Formula; Symmetry; System; Theory; Remark; Result
(11-20) HfTi2MoN4 surface; #164; 5.9 Å thick; HISS; doubtful: the cells may differ in a second way, such as a distortion that only some of them made, so their differences needn't come from the stated change; vacuum work function 3.02 eV
Hf3Ti3C2N4; #99; selenium-on-nitrogen substitution (Se_N) (site 3 of 4), 1 in every 16 substituted; HSE; -; density of states N(E) averaged over approximately EF ± 0.4 eV 0.188 states/eV per atom
AgAl; P21/m; (001) surface, 6.6 Å film; r²SCAN; -; calculated band-gap energy 0.00 eV
Hf4CuGaC2; P-6m2; Li substituting for Cu, 1 in 4; r²SCAN+rVV10; -; density of states N(E) averaged over approximately EF ± 0.4 eV 0.463 states/eV per atom
(110) NiB surface; #141; 5.2 Å thick; TM; -; density of states N(E) averaged over approximately EF ± 0.2 eV 0.443 states/eV per atom
Cd5SSe4; I-4m2; -; PET-MAD-S 1.6 (machine-learned potential); without LO-TO splitting; ω_max(Γ) 258 cm^-1
Cr6Rh5Pt; Immm; (001) surface, 11.2 Å film; r²SCAN; doubtful; vacuum work function 4.60 eV
HgInCl; #139; -; rVV10; -; formation energy from the elements -0.68 eV atom⁻¹
WMoTe4; #35; nanosheet, 3L; r²SCAN; -; ionization energy 4.93 eV
PtCuZn3Sn2; P63/mmc; -; GGA-PBEsol; -; density of states N(E) averaged over approximately EF ± 0.4 eV 0.267 states/eV per atom
(001) Fe2IrRh6 surface; #12; 12.9 Å thick; GGA-PBEsol; -; "density of states N(E) averaged over approximately EF ± 0.2 eV 1.373 states/eV per atom; degree of spin polarisation around EF 9.18 %; largest atomic spin magnetic moment 2.955 μB"
CrPdAs; Pnma; (001) surface, 3.8 Å film; PBEsol+DMFT; -; "largest long-lived d-shell local moment in the paramagnetic state 4.159 μB; largest instantaneous d-shell magnetic moment 4.278 μB"
(100) FeCoPt2 surface; #139; 9.4 Å thick; LDA; doubtful: it includes the strain energy of another functional's geometry; γ_surf 2.76 J/m²
Zr2GaC; R3m; (11-20) surface, 8.2 Å film; r²SCAN+SOC; doubtful: it includes the strain energy of another functional's geometry; γ_surf 1.90 J/m²
Tl2HfBr2I4; #12; -; SCAN; -; average electron effective mass 1.18 m_e
KTlS; #11; -; r²SCAN; -; "calculated max. energy gap near EF 1.878 eV; calculated HOMO-LUMO energy gap ΔEHL 1.878 eV"